Computed values

According to DFT-HSE06, Ge1 Y1 (#194) (starting prototype: NiAs) (remark: doubtful: it includes the strain energy of another functional's geometry) has an energy relative to the Cmcm phase of 372.7 meV/atom.